Q: What does r²SCAN give for a neutral C vacancy in hexagonal Nb4Ta2CN5 [P-6m2, No. 187] (48-atom host supercell)?
A: The density of states within about 0.4 eV of the Fermi level is 0.225 states/eV per atom.

Q: What does r²SCAN+SOC give for neutral Au on the Pd site in orthorhombic intermetallic PdAu2Ag5 [Pbam, No. 55] (32-atom host supercell)?
A: The density of states within about 0.4 eV of the Fermi level is 0.283 states/eV per atom.

Q: What does r²SCAN give for a Cd-for-In substitution (6-fold site) in tetragonal indium sulfide In3S4 [I4_1/amd, No. 141] (site fraction 1/12)?
A: The density of states within about 0.4 eV of the Fermi level is 0.275 states/eV per atom.

Q: What does GGA-PBEsol give for tetragonal intermetallic RuAuZn2 [P4/mmm, No. 123]?
A: The density of states within about 0.4 eV of the Fermi level is 0.420 states/eV per atom.

Q: What does GGA-PBEsol give for a neutral Mg-on-La antisite in MgLa2Zn [Fm-3m] (32-atom cell)?
A: The density of states within about 0.4 eV of the Fermi level is 0.939 states/eV per atom.

Task: estimate the GGA-PBEsol result for a Ga-for-As substitution in tetragonal Ni2CaSiAs [I4mm, No. 107] (site fraction 1/5).
Answer: density of states within about 0.4 eV of the Fermi level 0.603 states/eV per atom

Q: What does SG4 give for monoclinic ordered Sn0.5Ge0.5 [C2/m, No. 12]?
A: The density of states within about 0.4 eV of the Fermi level is 0.074 states/eV per atom.

Task: estimate the r²SCAN result for a neutral P vacancy in W2Fe3P [P63/mmc] (36-atom cell).
Answer: density of states within about 0.4 eV of the Fermi level 0.655 states/eV per atom, spin polarisation near the Fermi level -2.23 %, net spin moment of the cell 44.6 μB and largest spin moment on one atom 2.576 μB

Q: What does optB88-vdW give for a Ca-for-Ta substitution in tetragonal tantalum molybdenum nitride TaMoN [P4/nmm, No. 129] (site fraction 1/8)?
A: The density of states within about 0.4 eV of the Fermi level is 0.292 states/eV per atom.

Task: estimate the mBEEF result for Al substituting for Si in BaScSi [P4/nmm] (1 in 8).
Answer: density of states within about 0.4 eV of the Fermi level 0.760 states/eV per atom

Q: What does GFN1-xTB (tight binding) give for a B-for-Si substitution (site 1 of 4) in orthorhombic Ge2Si2C [Imm2, No. 44] (site fraction 1/20)?
A: The density of states within about 0.4 eV of the Fermi level is 0.139 states/eV per atom.

Task: estimate the LDA result for neutral Zn on the Ir site in rhombohedral intermetallic Sc4IrNi2Zn [R-3m, No. 166] (32-atom host supercell).
Answer: density of states within about 0.4 eV of the Fermi level 0.712 states/eV per atom

Task: estimate the rVV10 result for a neutral Te vacancy (site 3 of 4) in trigonal WTaSe2Te2 [P3m1, No. 156] (36-atom host supercell).
Answer: density of states within about 0.4 eV of the Fermi level 0.455 states/eV per atom

Q: What does r²SCAN give for Ca substituting for Au in L12 AuCu3 [Pm-3m] (1 in 8)?
A: The density of states within about 0.4 eV of the Fermi level is 0.296 states/eV per atom.

Q: What does HISS give for Zn substituting for Ag in PtAg2Cu3 [Pmmm] (1 in 12)?
A: The density of states within about 0.4 eV of the Fermi level is 0.227 states/eV per atom.

Q: What does r²SCAN give for a neutral Bi vacancy (site 4 of 4) in rhombohedral intermetallic Mg4Pd5Bi4 [R3m, No. 160] (52-atom host supercell)?
A: The density of states within about 0.4 eV of the Fermi level is 0.343 states/eV per atom.